Calculated properties

crystal & space group & functional & result \\
\hline
TiNi12Ga3 & P4/mmm & r2SCAN & principal component of the electric field gradient at the titanium site 0.45 ×10²¹ V/m²; electric field gradient asymmetry η at the titanium nucleus 0.00; size of the Ti NMR quadrupolar coupling CQ 2.66 MHz; highest NQR transition frequency for Ti 0.570 MHz \\
FeU2S5 & C2/c & r2SCAN & principal component of the electric field gradient at the iron site -11.8 ×10²¹ V/m²; electric field gradient asymmetry η at the iron nucleus 0.15 \\
Ra2MnZn2As2O2 & I4/mmm & r2SCAN & principal component of the electric field gradient at the zinc site -0.48 ×10²¹ V/m²; electric field gradient asymmetry η at the zinc nucleus 0.00; size of the Zn NMR quadrupolar coupling CQ 1.42 MHz; highest NQR transition frequency for Zn 0.427 MHz; principal component of the electric field gradient at the arsenic site 0.64 ×10²¹ V/m²; electric field gradient asymmetry η at the arsenic nucleus 0.00 \\
vulcanite copper(II) telluride & - & r²SCAN+rVV10 & principal component of the electric field gradient at the copper site -1.86 ×10²¹ V/m²; electric field gradient asymmetry η at the copper nucleus 0.10; size of the Cu NMR quadrupolar coupling CQ 9.91 MHz; highest NQR transition frequency for Cu 4.96 MHz; principal component of the electric field gradient at the tellurium site 30.4 ×10²¹ V/m²; electric field gradient asymmetry η at the tellurium nucleus 0.09 \\
Nb2VRu3 & Pmma & r2SCAN & principal component of the electric field gradient at the niobium site 1.89 ×10²¹ V/m²; electric field gradient asymmetry η at the niobium nucleus 0.84; size of the Nb NMR quadrupolar coupling CQ 14.7 MHz; highest NQR transition frequency for Nb 2.30 MHz; principal component of the electric field gradient at the vanadium site 1.35 ×10²¹ V/m²; electric field gradient asymmetry η at the vanadium nucleus 0.51 \\
Cs6Au3Br2Cl & C2/m & r²SCAN+rVV10 & principal component of the electric field gradient at the bromine site -0.179 ×10²¹ V/m²; electric field gradient asymmetry η at the bromine nucleus 0.01; size of the Br NMR quadrupolar coupling CQ 1.34 MHz; highest NQR transition frequency for Br 0.668 MHz; principal component of the electric field gradient at the chlorine site 0.128 ×10²¹ V/m²; electric field gradient asymmetry η at the chlorine nucleus 0.13 \\
C2H8Co2O8P2 & P2_1/c & r²SCAN+rVV10 & principal component of the electric field gradient at the phosphorus site -3.17 ×10²¹ V/m²; electric field gradient asymmetry η at the phosphorus nucleus 0.69 \\
LiAc2MoO6 & P2_1/c & r²SCAN+U & principal component of the electric field gradient at the molybdenum site 9.97 ×10²¹ V/m²; electric field gradient asymmetry η at the molybdenum nucleus 0.96; size of the Mo NMR quadrupolar coupling CQ 5.30 MHz; highest NQR transition frequency for Mo 1.41 MHz \\
Ba2PdAuP2 & P-6m2 & r²SCAN+rVV10 & principal component of the electric field gradient at the barium site -7.90 ×10²¹ V/m²; electric field gradient asymmetry η at the barium nucleus 0.00; size of the Ba NMR quadrupolar coupling CQ 45.1 MHz; highest NQR transition frequency for Ba 22.5 MHz \\
BaSr2AlO & P4/mmm & r²SCAN+rVV10 & principal component of the electric field gradient at the oxygen site 0.91 ×10²¹ V/m²; electric field gradient asymmetry η at the oxygen nucleus 0.84; size of the O NMR quadrupolar coupling CQ 0.563 MHz; highest NQR transition frequency for O 0.153 MHz \\
Co3Nb(PO4)4 & Pm & r²SCAN+U & principal component of the electric field gradient at the niobium site 15.2 ×10²¹ V/m²; electric field gradient asymmetry η at the niobium nucleus 0.53; size of the Nb NMR quadrupolar coupling CQ 117 MHz; highest NQR transition frequency for Nb 19.1 MHz \\
Lu(TeO3)Br & Pnma & r2SCAN & principal component of the electric field gradient at the lutetium site -22.8 ×10²¹ V/m²; electric field gradient asymmetry η at the lutetium nucleus 0.25; size of the Lu NMR quadrupolar coupling CQ 1925 MHz; highest NQR transition frequency for Lu 410 MHz; principal component of the electric field gradient at the tellurium site -45.7 ×10²¹ V/m²; electric field gradient asymmetry η at the tellurium nucleus 0.32 \\
BaAu2Zn6 & P4/mmm & r2SCAN & principal component of the electric field gradient at the barium site 4.36 ×10²¹ V/m²; electric field gradient asymmetry η at the barium nucleus 0.00; size of the Ba NMR quadrupolar coupling CQ 24.9 MHz; highest NQR transition frequency for Ba 12.4 MHz \\
KTlGa2Br8 & R-3 & r²SCAN+rVV10 & principal component of the electric field gradient at the potassium site 0.00 ×10²¹ V/m²; principal component of the electric field gradient at the thallium site -6.25 ×10²¹ V/m²; electric field gradient asymmetry η at the thallium nucleus 0.00; principal component of the electric field gradient at the gallium site -1.15 ×10²¹ V/m²; electric field gradient asymmetry η at the gallium nucleus 0.00; size of the Ga NMR quadrupolar coupling CQ 4.75 MHz \\
Sc2RuPdC & P4/mmm & r2SCAN & principal component of the electric field gradient at the scandium site -7.32 ×10²¹ V/m²; electric field gradient asymmetry η at the scandium nucleus 0.59; size of the Sc NMR quadrupolar coupling CQ 38.9 MHz; highest NQR transition frequency for Sc 8.04 MHz; principal component of the electric field gradient at the ruthenium site -24.2 ×10²¹ V/m²; electric field gradient asymmetry η at the ruthenium nucleus 0.00 \\
Ra5SiI5 & C2/m & r²SCAN+rVV10 & principal component of the electric field gradient at the silicon site 1.49 ×10²¹ V/m²; electric field gradient asymmetry η at the silicon nucleus 0.40 \\
GdInI & P-3m1 & r²SCAN+rVV10 & principal component of the electric field gradient at the gadolinium site 2.70 ×10²¹ V/m²; electric field gradient asymmetry η at the gadolinium nucleus 0.07; size of the Gd NMR quadrupolar coupling CQ 82.8 MHz; highest NQR transition frequency for Gd 41.4 MHz; principal component of the electric field gradient at the indium site -0.70 ×10²¹ V/m²; electric field gradient asymmetry η at the indium nucleus 0.47 \\
Cs2Pu2O7 & C2/m & r²SCAN+U & principal component of the electric field gradient at the cesium site 3.68 ×10²¹ V/m²; electric field gradient asymmetry η at the cesium nucleus 0.23; size of the Cs NMR quadrupolar coupling CQ 0.305 MHz; highest NQR transition frequency for Cs 0.065 MHz \\
SrMg3Ir & Pm-3m & r2SCAN & principal component of the electric field gradient at the strontium site 0.00 ×10²¹ V/m²; principal component of the electric field gradient at the magnesium site -3.86 ×10²¹ V/m²; electric field gradient asymmetry η at the magnesium nucleus 0.00; size of the Mg NMR quadrupolar coupling CQ 18.6 MHz; highest NQR transition frequency for Mg 5.58 MHz; principal component of the electric field gradient at the iridium site 0.00 ×10²¹ V/m² \\
alpha-boric oxide & - & r2SCAN & principal component of the electric field gradient at the boron site 2.64 ×10²¹ V/m²; electric field gradient asymmetry η at the boron nucleus 0.08; size of the B NMR quadrupolar coupling CQ 2.59 MHz; highest NQR transition frequency for B 1.30 MHz \\
C16H14OS & Pc & r²SCAN+rVV10 & principal component of the electric field gradient at the oxygen site 17.4 ×10²¹ V/m²; electric field gradient asymmetry η at the oxygen nucleus 0.75; size of the O NMR quadrupolar coupling CQ 10.7 MHz; highest NQR transition frequency for O 2.96 MHz; principal component of the electric field gradient at the sulfur site 17.5 ×10²¹ V/m²; electric field gradient asymmetry η at the sulfur nucleus 0.79 \\
Ta3NbW2 & P4/mmm & r2SCAN & principal component of the electric field gradient at the niobium site -1.60 ×10²¹ V/m²; electric field gradient asymmetry η at the niobium nucleus 0.00; size of the Nb NMR quadrupolar coupling CQ 12.4 MHz; highest NQR transition frequency for Nb 2.07 MHz \\
ZnSn(SO4)3 & R3c & r2SCAN & principal component of the electric field gradient at the zinc site 0.42 ×10²¹ V/m²; electric field gradient asymmetry η at the zinc nucleus 0.00; size of the Zn NMR quadrupolar coupling CQ 1.25 MHz; highest NQR transition frequency for Zn 0.376 MHz; principal component of the electric field gradient at the tin site 0.77 ×10²¹ V/m²; electric field gradient asymmetry η at the tin nucleus 0.00 \\
V2CS2 & R-3m & r²SCAN+rVV10 & principal component of the electric field gradient at the vanadium site -1.55 ×10²¹ V/m²; electric field gradient asymmetry η at the vanadium nucleus 0.00; size of the V NMR quadrupolar coupling CQ 1.95 MHz; highest NQR transition frequency for V 0.419 MHz; principal component of the electric field gradient at the carbon site 0.29 ×10²¹ V/m²; electric field gradient asymmetry η at the carbon nucleus 0.00 \\
Ca4ScS5 & I4/mmm & r2SCAN & principal component of the electric field gradient at the scandium site -2.35 ×10²¹ V/m²; electric field gradient asymmetry η at the scandium nucleus 0.00; size of the Sc NMR quadrupolar coupling CQ 12.5 MHz; highest NQR transition frequency for Sc 2.67 MHz \\
CuSnF6 & C2/c & r²SCAN+U & principal component of the electric field gradient at the copper site 30.7 ×10²¹ V/m²; electric field gradient asymmetry η at the copper nucleus 0.12; size of the Cu NMR quadrupolar coupling CQ 163 MHz; highest NQR transition frequency for Cu 81.7 MHz; principal component of the electric field gradient at the tin site 7.41 ×10²¹ V/m²; electric field gradient asymmetry η at the tin nucleus 0.36 \\
La2YRhPd2Sn3 & Amm2 & r2SCAN & principal component of the electric field gradient at the rhodium site 2.94 ×10²¹ V/m²; electric field gradient asymmetry η at the rhodium nucleus 0.51; principal component of the electric field gradient at the palladium site 18.3 ×10²¹ V/m²; electric field gradient asymmetry η at the palladium nucleus 0.01; size of the Pd NMR quadrupolar coupling CQ 293 MHz; highest NQR transition frequency for Pd 87.8 MHz \\
La3Co2In4 & P-6 & r2SCAN & principal component of the electric field gradient at the lanthanum site 2.79 ×10²¹ V/m²; electric field gradient asymmetry η at the lanthanum nucleus 0.26; size of the La NMR quadrupolar coupling CQ 13.9 MHz; highest NQR transition frequency for La 2.96 MHz \\
La5Sn2Se2 & Cmce & r²SCAN+rVV10 & principal component of the electric field gradient at the tin site 13.1 ×10²¹ V/m²; electric field gradient asymmetry η at the tin nucleus 0.38; principal component of the electric field gradient at the selenium site -4.23 ×10²¹ V/m²; electric field gradient asymmetry η at the selenium nucleus 0.81 \\
Ge2BrCl3 & C2/m & r²SCAN+rVV10 & principal component of the electric field gradient at the bromine site -23.2 ×10²¹ V/m²; electric field gradient asymmetry η at the bromine nucleus 0.19; size of the Br NMR quadrupolar coupling CQ 173 MHz; highest NQR transition frequency for Br 87.2 MHz \\
SrNiPdAs2 & I4/mmm & r2SCAN & principal component of the electric field gradient at the strontium site -0.12 ×10²¹ V/m²; electric field gradient asymmetry η at the strontium nucleus 0.00; size of the Sr NMR quadrupolar coupling CQ 0.901 MHz; highest NQR transition frequency for Sr 0.150 MHz; principal component of the electric field gradient at the nickel site -1.56 ×10²¹ V/m²; electric field gradient asymmetry η at the nickel nucleus 0.00 \\
Ca3RuO6 & P2_1/c & r2SCAN & principal component of the electric field gradient at the ruthenium site -7.29 ×10²¹ V/m²; electric field gradient asymmetry η at the ruthenium nucleus 0.32; size of the Ru NMR quadrupolar coupling CQ 81.1 MHz; highest NQR transition frequency for Ru 23.9 MHz \\